DFT results

We ran r²SCAN on an O atom (neighbours Zn at 2.04 Å (which has 4 O), In at 2.07 Å (4 O), In at 2.19 Å (5 O); 2.4 Å from the defect) at an O vacancy holding one H (charge 0; as H on metal; the missing O was bonded to 3 In; nearest metals In at 2.0 Å, In at 2.3 Å, Zn at 2.8 Å, In at 2.8 Å and Zn at 3.2 Å) in amorphous ternary oxide containing indium and zinc in a mole ratio of 1 to 1 (remark: a learned potential made the glass; it may ionize in a larger cell; this form is never the stable one in HSE06) and found that its s-orbital spin population in the atom's PAW sphere is 0.008 electrons and its p spin population ρ_p inside the atom's PAW sphere is 0.102 electrons.
We ran LAK on r²SCAN geometries on an O atom (neighbours Ga at 1.89 Å (which has 5 O), In at 2.18 Å (6 O), In at 2.24 Å (5 O), In at 2.26 Å (6 O); 3.58 Å from the defect) at an O vacancy holding one H (charge 0; as H on metal; the missing O was bonded to 2 In and 2 Ga; nearest metals In at 1.8 Å, Ga at 2.1 Å, In at 2.5 Å, Ga at 2.9 Å and In at 3.0 Å) in amorphous ternary oxide containing indium and gallium in a mole ratio of 2 to 1 (remark: a learned potential made the glass; it may ionize in a larger cell; this form is never the stable one in HSE06) and found that its s-orbital spin population in the atom's PAW sphere is 0.005 electrons and its p spin population ρ_p inside the atom's PAW sphere is 0.049 electrons.
We ran LAK on r²SCAN geometries on an H atom (neighbours In at 1.80 Å (which has 4 O), In at 2.30 Å (5 O); nearest O at 2.65 and 2.77 Å) at an O vacancy holding one H (charge 0; as H on metal; the missing O was bonded to 3 In; nearest metals In at 2.0 Å, In at 2.2 Å, In at 2.3 Å, Zn at 3.1 Å and In at 3.1 Å) in amorphous InGaZnO4 (remark: a learned potential made the glass; the structure isn't a minimum in HSE06; it may ionize in a larger cell; this form is never the stable one in HSE06) and found that its s-orbital spin population in the atom's PAW sphere is 0.020 electrons.
We ran r²SCAN on an In atom (neighbours O at 2.13, 2.13, 2.14, 2.15 and 2.22 Å; nearest metal Ga at 3.10 Å; 2.49 Å from the defect) at an O vacancy with one H 4.0 Å away (charge 0; as H on metal; the missing O was bonded to 4 Zn; the metals nearest to the vacant site are Zn at 1.7 Å, Zn at 1.9 Å, Zn at 2.0 Å, In at 2.5 Å and Zn at 3.2 Å) in amorphous In-Ga-Zn oxide (In:Ga:Zn = 5:1:6) (remark: a learned potential made the glass; it may ionize in a larger cell; this form is never the stable one in HSE06) and found that its s-orbital spin population in the atom's PAW sphere is 0.005 electrons, its p spin population ρ_p inside the atom's PAW sphere is 0.003 electrons and its d contribution to the atomic spin moment inside the PAW sphere is 0.001 electrons.